First-principles data

At the EAM (force field) level, PtNi2Cu2Al5 in P3m1 (remark: without LO-TO splitting) shows a highest Γ-point phonon frequency of 328 1/cm.
According to MACE-MPA-0 (machine-learned potential), KScBr4 in Cmmm (remark: without LO-TO splitting) has a highest Γ-point phonon frequency of 259 1/cm.